Calculated properties

1. NbW6 (space group C2/m), +3% biaxial strain in the (001) plane, other dimensions held: DFT-PBE computed band-gap energy 0.00 eV